Calculated properties

DFT-HSE06 predicts that ZnAu3 in Pm-3m has a calculated band gap of 0.0 eV.
DFT-HSE06 gives CdSn2Br6 in C2/m a calculated band gap of 3.1 eV.
DFT-HSE06 gives KAsF4 in C2 (+1.5% isotropic strain within the (001) plane) a calculated band gap of 6.3 eV.
HSE06+D3(BJ) gives MgSiO3 post-perovskite in Cmcm a calculated band gap of 7.2 eV. When MgSiO3 (enstatite, Pbca) is measured, the band gap is 8.8 eV (300 K, normal-incidence specular reflectance).